Calculated properties

r2SCAN meta-GGA predicts that Cs2TiBr5I (I4mm) has a hole conductivity effective mass (directional harmonic mean) of 0.948 m_0.